Calculated properties

At the DFT-LDA level, the neutral boron vacancy (site 2 of 3) in Al2B5N7 (Cm, #8) (supercell of 42 atoms) shows a total magnetic moment per cell of 0.999 μ_B and a largest local spin magnetic moment μ_spin of 0.609 μ_B.

According to HSE06 hybrid DFT, sulfur at the oxygen position (next to 1 Cu and 2 Ta) in CuO3Ta (C2/m, #12) (S doping level: 8.33%) has a lattice parameter a of 9.780 Å, a lattice constant b of 8.462 Å, a c-axis length of 7.037 Å, an avg. dopant–NN distance (3 neighbors) of 2.360 Å and a lattice volume change on a per-atom basis of 2.957 %.

According to WC, Pt3Ti2Zn (C2/m, #12) has a DOS near E_F (about ±0.4 eV) of 0.679 states/eV per atom, a spin polarization near E_F of 0.58 % and a largest local spin magnetic moment μ_spin of 0.467 μ_B.

According to PET-OMat-S (machine-learned potential), Pd4Sc3Ti (Fmmm, #69) has a volume per atom of 17.7 Å3/atom.

According to r2SCAN meta-GGA, Cu4GeMg2SSe7Si (Pm, #6) has a direction-averaged hole mass m_h (harmonic mean) of 0.395 m_e and a mixing enthalpy with respect to Amm2 Cu4Mg2SiGeS8 and Amm2 Cu4Mg2SiGeSe8 of 0.765 meV/atom.

According to EAM (force field), Ag2CuMg (Fm-3m, #225) has a frequency of the lowest Γ-point optical mode (negative values denote imaginary frequencies) of 116.4 cm^-1.

According to PET-OMat-S (machine-learned potential), cobalt at the copper position in Al6CuIr (P4/mmm, #123) (1 in every 4 substituted) has a substitutional energy of -0.97 eV.

At the HSEsol+SOC level, a slab model of the (101) surface of Au4LaY (thickness ≈ 10 Å, Cu substituted for the outermost Au) shows a calculated electronic band gap of 0.00 eV.

According to HSE06 hybrid DFT, a slab model of the (110) surface of MgPt2Y (film thickness ~7 Å) (remark: doubtful) has a DOS near E_F (about ±0.2 eV) of 0.250 states/eV per atom.

According to DFT (PBEsol), a (110)-oriented surface of MoNb2Ti (F-43m, #216) (6.8-Å-thick slab) has a DOS near E_F (about ±0.2 eV) of 1.385 states/eV per atom.

According to r2SCAN+SOC, aluminum at the indium position in Hf2InPd3 (P-3m1, #164) (1 in every 6 substituted) (remark: doubtful: it includes the strain energy of another functional's geometry) has a substitutional energy of -0.43 eV.

At the DFT (PBEsol) level, a (110)-oriented surface of Fe3Mn (P4/mmm, #123) (3.9-Å-thick slab) shows an E_vac − E_F of 4.18 eV.